Calculated properties

tetragonal titanium zinc antimonide Ti2ZnSb3 (P-4m2), neutral Ti vacancy, 24-atom cell, from the pure elements | PBEsol | formation energy: 2.31 eV
rhombohedral barium platinum gallium germanide Ba2Pt6GaGe (R-3m), neutral native Pt interstitial, 30-atom cell, from the pure elements | BEEF-vdW (remark: doubtful: it includes the strain energy of another functional's geometry) | formation energy: 1.24 eV
trigonal indium gallium phosphide InGaP2 (P3m1), neutral Ga-on-P antisite (next to 1 Ga and 3 In), 36-atom cell, from the pure elements | MACE-MPA-0 (machine-learned potential) | formation energy: 1.45 eV
trigonal titanium tantalum aluminum carbide Ti5TaAl2C4 (P-3m1), neutral Al-on-Ti antisite (site 2 of 3), 48-atom cell, from the pure elements | HSE06 (remark: doubtful: it includes the strain energy of another functional's geometry) | formation energy: 2.21 eV